Calculated properties

At the DFT (r2SCAN) level, Ta substituting for Ru at the Σ3 (112)[1-10] symmetric tilt grain boundary in CsCl-type RuAl (substituting on the most open Ru site, one solute atom per 0.87 nm²) (remark: not checked against measurements; the host has moments that may be an artifact) shows an energy of the segregated solute minus that of the solute on a substitutional site in bulk RuAl of 0.21 eV.

At the PBEsol ΔSCF on HSE06 geometries level, a Si atom (bonded to 4 Si at 2.34 to 2.39 Å; 2.3 Å from the defect's centre; 1.5 Å into the Si from the interface) at an O vacancy with added H (charge +1; 1.3 Å into the Si from the interface) in a stack of SiO2 on Si(001) (model 2) (remark: atoms' shifts narrowly missed their lab check; one small model of the interface; the frozen core made Si's shifts 12% too large in test molecules) shows a ΔBE (Si 2p, same atom, with defect minus without) of -0.21 eV, an initial-state component of the Si 2p CLS vs. the same atom in the defect-free cell of 0.13 eV and a final-state (screening) contribution to the Si 2p binding energy shift relative to the same atom in the defect-free structure of -0.34 eV.

At the LAK on r2SCAN geometries level, an In atom (neighbours O at 2.14, 2.15, 2.15, 2.15, 2.18 and 2.46 Å; nearest metal In at 3.23 Å; 3.75 Å from the defect) at interstitial H (charge 0; as H on metal; nearest metals Zn at 1.7 Å, In at 2.7 Å, In at 2.9 Å, Zn at 2.9 Å and In at 3.5 Å) in a-InGaZnO (In:Ga:Zn = 5:1:3) (remark: a learned potential made the glass; the structure isn't a minimum in HSE06; this form is never the stable one in HSE06) shows a l = 0 component of the spin population in the atom's PAW augmentation sphere of -0.001 electrons, a p-projected spin density integrated over the atomic PAW sphere of -0.001 electrons and a d contribution to the atomic spin moment inside the PAW sphere of 0.001 electrons.

At the hybrid DFT (HSE06) level, interstitial B in 4H-silicon carbide (remark: a lower state may be missing; the host's gap may be too narrow; this method missed its lab check) shows a transition level ε(3+/2+) measured from the VBM of 1.02 eV, a transition level ε(3+/2+) measured down from the CBM of 2.12 eV, a transition level ε(2+/+) measured from the VBM of 1.44 eV, a transition level ε(2+/+) measured down from the CBM of 1.69 eV, a transition level ε(+/-) measured from the VBM of 2.63 eV and a transition level ε(+/-) measured down from the CBM of 0.51 eV.

At the rev-vdW-DF2 level, N(CH₃)₂ on Al/Co-terminated CoAl(110) shows a total net Bader charge summed over the adsorbate atoms of -0.67 e, a change in work function due to adsorption of one adsorbate per 0.91 nm² of -0.72 eV and an ω_max of the adsorbate (harmonic) of 2963 1/cm.

At the transition-state theory on optB88-vdW//r2SCAN+rVV10 level, Si3H8 adsorbed on dehydrated amorphous SiO₂ with 1.4 free OH groups per nm² and strained, exposed Si atoms (in-plane cell area 1.45 nm²) (remark: not checked against measurements; one patch of a glass that a learned potential made; the slab has a lower form) shows a molecular desorption activation energy from the local Arrhenius slope at 250 °C of 0.66 eV, a log10(k_des/s⁻¹) for molecular desorption at 150 °C of 9.2, a log10(k_des/s⁻¹) for molecular desorption at 250 °C of 10.8, a log10(k_des/s⁻¹) for molecular desorption at 350 °C of 11.8 and a log10(k_des/s⁻¹) for molecular desorption at 450 °C of 12.5.

At the HSE06 ΔSCF on r2SCAN geometries level, the metal atom (of those within 4 Å) whose 1s level changes most at an O vacancy (charge +2) in amorphous InGaZnO₄ cooled from the melt at 3 K/ps (remark: not checked against measurements; a learned potential made the glass; without the cell's charged background, about 0.2 eV higher per unit of positive charge; some sites include a lasting rearrangement of the glass) shows an average In 3d chemical shift at 11 indium sites from the mean indium binding energy in the defect-free film of 0.35 eV, an In 3d CLS (min. of 11 In sites, site BE minus average In BE in the defect-free film) of 0.01 eV, an In 3d chemical shift with respect to the average In 3d binding energy in the defect-free film, highest of 11 sites where that atom is indium of 1.03 eV, an In 3d BE shift vs. the defect-free film's In mean (average of the 3 sites with 4 O as bonded neighbors) of 0.56 eV, an In 3d BE shift vs. the defect-free film's In mean (average of the 6 sites with 5 O as bonded neighbors) of 0.24 eV and an average Zn 2p chemical shift at 11 zinc sites from the mean zinc binding energy in the defect-free film of 0.77 eV.

At the RPBE on rescaled r2SCAN geometries level, interstitial H diffusion in cubic palladium in Fm3̄m (remark: the same calculation in r2SCAN missed its lab check on activation energies; run without spin, though r2SCAN would give the crystal moments) shows a migration energy for three-dimensional diffusion excluding zero-point energy of 0.13 eV and a migration energy Em for three-dimensional diffusion including r2SCAN ZPE of 0.24 eV.

At the RPBE//r2SCAN+rVV10 level, the reaction H* + H* → H2(g) (recombinative desorption) at neighbouring atoms of two dimers in one row (Si-H and Si-H) on H-terminated Si(001)-(2×1) under −1.5% biaxial strain (in-plane supercell area 2.29 nm²) (remark: r2SCAN+rVV10 missed its lab check on barriers) shows a barrier height of 2.12 eV, a backward barrier from the adsorbed products of -0.01 eV and an overall activation energy, largest rise from any state to a later one, with desorption included of 2.13 eV.

At the rev-vdW-DF2 level, cyclo[CH₂CH₂CH₂CH₂CH]* → cyclo[CH₂CH₂CH₂CHCH]* + H* on the Sc/Si-terminated ScSi(010) surface (axes c < a < b) (remark: the program warned about an electronic state) shows a C-H bond length in the transition state (breaking bond) of 1.72 Å, an absolute value of the transition-state imaginary frequency, frozen slab of 502 1/cm, a q_ads(TS), net Bader charge of -0.72 e and a ZPE correction to the forward barrier of -0.16 eV.

According to r2SCAN+rVV10 on rescaled r2SCAN geometries, boron trapped by the tungsten vacancy in tetragonal tungsten disilicide in I4/mmm (B adjacent to 4 Si and 3 W, including the cost of creating the vacancy, B₂H₆ as B source with H₂ as by-product, elemental reservoir for the removed W) (remark: not checked against measurements; vacancy energies converge slowly with the cell's size in this crystal) has a dissolution energy neglecting zero-point vibrations of 5.30 eV and a ZPE-corrected solution energy (ZPE from r2SCAN) of 4.98 eV.

At the binary-encounter-Bethe (BEB) theory on Hartree-Fock orbitals with an ωB97M-V threshold level, gaseous N2F4 (name: tetrafluorohydrazine) (remark: not checked against measurements) shows a total cross section for ionization by electron impact at 15 eV of 0.101 Å², a total cross section for ionization by electron impact at 20 eV of 0.514 Å², a total cross section for ionization by electron impact at 30 eV of 2.29 Å², a total cross section for ionization by electron impact at 50 eV of 4.72 Å², a total cross section for ionization by electron impact at 70 eV of 5.90 Å² and a total cross section for ionization by electron impact at 100 eV of 6.55 Å².

According to HSE06-D3(BJ)//r2SCAN+rVV10, the reaction BH3(g) → BH2* + H* (dissociative adsorption; BH2 goes to the Ge atom and H to the Ga atom) at the two atoms of one dimer (bare Ge and bare Ga) on adsorbate-free Ge(001)-(2×1) (in-plane supercell area 2.56 nm²) (remark: not checked against measurements) has a pre-reaction adsorption energy, negative when bound of -1.49 eV, an energy of reaction, from isolated reactants to product of -0.88 eV and an energy of reaction from isolated reactants to product, at the best site identified of -1.46 eV.

According to r2SCAN+rVV10//rev-vdW-DF2, the reaction SiOC(CH3)(CHC(CH3)(O))* → acac* + Si* on Ru(0001) (acac: acetylacetonate) (remark: the same calculation in rev-vdW-DF2 missed its lab check) has an activation energy (Ea) relative to the adsorbed reactant state of 0.56 eV.

At the r2SCAN + spin-orbit coupling + Boltzmann transport with a constant mean free path level, LuRh3B2 in P6/mmm (r2SCAN structure) (remark: the same calculation in r2SCAN missed its lab check; may not be converged; so anisotropic that a polycrystal's value can lie far from the mean) shows a nH(295 K) from the magnitude of the mean Hall coefficient of 4.36 ×10²² cm⁻³ and a μ_Hall/ℓ (T = 295 K, MFP ℓ in nm) of 1.13 cm²/Vs.

At the transition-state theory on r2SCAN+rVV10 level, tetrakis(dimethylamido)molybdenum adsorbed on a full inhibitor layer of acetic acid (bound by AcOH → C2H3O2* + ½ H2; 5.6 per nm²), less one molecule per cell, on bare TiN(100) (1.78 nm² cell, gas at 10 Pa) (remark: not checked against measurements; its electronic state is in doubt; with estimated vibrations) shows a log10(equilibrium coverage) of the molecularly adsorbed species at 250 °C, as a fraction of sites and with reactions neglected of -5.4.

According to r2SCAN+rVV10, Hf₀.₅Zr₀.₅O₂ (polar orthorhombic, No. 29) doped with Gd and Ta on 3.12% and 3.12% of the cation sites respectively (cell relaxed to zero stress, single Hf₁₅Zr₁₅GdTaO₆₄ SQS, all units switched together via the tetragonal structure) (remark: this method missed its lab check; real films switch at far lower fields) has an intrinsic coercive field from max. dE/dP along the path, forward switching of 13.9 MV/cm and an Ec,int from the path's maximum slope, backward direction of 13.6 MV/cm.

At the hybrid DFT (HSE06) level, Ga replacing Si in α-silicon nitride (6c Wyckoff site, 4 N neighbors, mean distance 1.73 Å) (remark: this charge state isn't settled) shows a nearest-neighbour distance dNN of Ga (neighbour: N), charge 0 of 1.84 Å, a Ga off-site displacement, q = 0 of 0.07 Å, a nearest-neighbour distance dNN of Ga (neighbour: N), charge -1 of 1.86 Å, a Ga off-site displacement, q = -1 of 0.03 Å, a nearest-neighbour distance dNN of Ga (neighbour: N), charge -3 of 1.86 Å and a Ga off-site displacement, q = -3 of 0.05 Å.

According to PBE0-D3(BJ) on r2SCAN+rVV10 geometries, the reaction Si-O + H2O → Si-OH + H-O of one molecule with one Si-O bond in amorphous Si₄₀O₄₀N₁₈C₁₀H₁₄ cell representing SiOCN with 11 at.% H (for the bond that gave the lowest TS in the search) (remark: barely checked against measurements; the glass is a bond-switching model; probably about 0.2 eV too low, to judge by coupled cluster on molecules) has an Ea (from the molecule's lowest state next to the bond) of 0.92 eV.

At the transition-state theory on r2SCAN+rVV10 level, Mo(CO)6 adsorbed on a full inhibitor layer of ethanol (bound by EtOH → C2H5O* + ½ H2; 6.7 per nm²) on pristine W(110) (in-plane cell area 1.48 nm²) (remark: not checked against measurements; it binds more strongly between the inhibitors; with estimated vibrations) shows a log10(k_des/s⁻¹) for molecular desorption at 150 °C of 12.7.

According to r2SCAN+rVV10, 2,2,6,6-tetramethyl-3,5-heptanedione (enol) adsorbed on hydroxylated α-Al2O3(0001), with 15.3 bridging OH per nm² (molecular adsorption, coverage 0.73 nm⁻²) has a q_ads (Bader, net) of 0.00 e and a ΔE_vac on adsorption of -0.46 eV.

At the TASK on r2SCAN+rVV10 geometries level, (0001)-oriented wurtzite-type AlN between Ru(0001) electrodes at zero bias (10 cation planes thick, hcp Ru strained to fit the film, abrupt single-domain model) (remark: the same calculation in HSE06 missed its lab check; sensitive to the k-mesh) shows an electron Schottky barrier height with polarization pointing away from the interface of 3.88 eV, an n-type SBH (polarization into the interface) of 4.03 eV, an EF − EV at the interface that the polarisation points away from of 2.13 eV and a Schottky barrier for holes ΦBp (P toward the contact) of 1.98 eV.

According to DFT (r2SCAN), crystalline Si₃Ge (P-4m2) with 3.8×10²⁰ cm⁻³ of As impurities at 3.12% Ge-site occupancy (ordered alloy, neutral dopants in a periodic supercell, undoped r2SCAN lattice parameters, without SOC) (remark: not checked against measurements) has a doping-induced valence band edge shift (aligned at the host cores) of -0.026 eV, a spectral weight PKm(k) of the valence band edge state of 99 %, a proportion of the VBM wavefunction residing on As of 0.6 %, a dopant-induced CB edge shift (host-core reference) of -0.088 eV, an unfolded spectral weight of the conduction band minimum of 91 % and an arsenic character of the conduction band edge of 5.7 %.

According to ωB97X-D3(BJ), the gas-phase adduct of MoOF₄ with CH₃OH preceding protonolysis to MoO(CH₃O)F₃ and HF (multiplicity: singlet) has a H-F bond distance (bond that forms during the reaction) of 2.43 Å and a MBO(H–F) for the bond formed during the reaction of 0.00.